Within r2SCAN+rVV10, the etch step *Hf + *NH2 + HCl(g) → *Hf-Cl + NH3(g) (HCl turning NH2 into NH3) on aminated monoclinic HfO2 (001), bearing 3.8 bridging NH2 per nm² and 3.8 bridging OH per nm² (1.06 nm² cell) (remark: not checked against measurements; the surface is metastable, as it has a lower form) is found to have a ΔE_ads before reaction (negative if bound) of -0.34 eV, a ΔE (separated reactants → separated products) of -0.20 eV, a reaction energy from the separated reactants to the separated products, at the best site found of -0.58 eV and a final-state energy before desorption, relative to the separated reactants of -1.45 eV. Within r2SCAN+rVV10, the reaction Si-O + NH3 → Si-NH2 + H-O of one molecule with one Si-O bond in SiO2 in non-crystalline form (at one 1.63 Å bond picked as typical, with the attacked Si bonded to 4 O, and the leaving O to 2 Si at an angle of 126° to the bond) (remark: not checked against measurements; a learned potential made the glass; other bonds change too) is found to have a ΔE(free molecule + empty glass → pre-reaction complex) of -0.35 eV. the gas-phase reaction [B(SiH3)3]2 → 2 B(SiH3)3 was studied in a collision-limit estimate on PBE0-D3(BJ) (remark: not checked against measurements), where its upper bound on log10(k∞/s⁻¹) at 200 °C equals -6.3, its upper bound on log10(k∞/s⁻¹) at 300 °C equals -1.5 and its upper bound on log10(k∞/s⁻¹) at 400 °C equals 1.9. The reaction [C5H7O2]* + MoCl5 → Cl* + [C5H7O2]MoCl4* at a full inhibitor layer of acetylacetone (enol) (bound by Hacac → C5H7O2* + ½ H2; 2.5 per nm²) on pristine Ru(0001) (1.57 nm² cell) was studied in r2SCAN+rVV10 (remark: not checked against measurements; from a constrained structure, not a true saddle; the top may be a constrained point on the way into the layer), where its transition-state energy referenced to the reactants at infinite separation equals -1.59 eV.